Calculated properties

Within HSE12, antifluorite Mg2Si (+1.5% [001]/[110] shear strain) is found to have a calculated band gap of 0.66 eV. Experiment gives unstrained Mg2Si (antifluorite, Fm-3m) a band gap of 0.77 eV (0 K, indirect).
Within DFT-PBEsol, B5P3AsSb (R3m) (+5.4% shear strain between [1-100] and [0001]) is found to have an E_strain of 13.13 meV/atom and a shear stress τ of 5.695 GPa.
InPdMg5 (P4/mmm) was studied in PET-MAD-S 1.6 (machine-learned potential), where its Voigt–Reuss–Hill shear modulus equals 26.35 GPa, its isotropic Young's modulus in the Voigt–Reuss–Hill (VRH) scheme equals 67.19 GPa, its elastic stiffness c11 equals 85.89 GPa, its elastic stiffness c12 equals 27.98 GPa, its elastic stiffness c13 equals 38.07 GPa and its elastic stiffness c33 equals 68.68 GPa.
Within EAM (force field), Zr2Co2Ag (Immm) (+1.5% biaxial strain in the (001) plane) (remark: doubtful: it relaxed to a cell whose proportions differ from the given one's by over 8%) is found to have a mean atomic volume of 17.0 Å^3/atom.
WNi2 (Immm) (+2% biaxial strain in the (001) plane) was studied in SevenNet-0 (machine-learned potential), where its E_strain equals 12.26 meV/atom and its average in-plane stress (tensile positive) equals 7.890 GPa.
Within hybrid DFT (HSE06), SnFeMn2 (F-43m) is found to have a lowest zone-centre optic mode frequency (negative when imaginary) of 121.2 cm-1.
ordered Sn0.5Ge0.25Si0.25 (R3m) (+1.5% equibiaxial strain in (0001)) was studied in DFT-PBEsol, where its E_strain equals 4.460 meV/atom and its average in-plane stress (tensile positive) equals 1.812 GPa.
Within DFT-PBEsol, Tl12Mn (Im-3) is found to have a density of states within about 0.4 eV of the Fermi energy of 0.543 states/eV per atom, a spin polarisation in the vicinity of the Fermi level of -16.51 %, a Voigt–Reuss–Hill shear modulus of 7.78 GPa, an isotropic Young's modulus in the Voigt–Reuss–Hill (VRH) scheme of 21.81 GPa, an elastic stiffness c11 of 48.96 GPa and an elastic stiffness c12 of 30.75 GPa.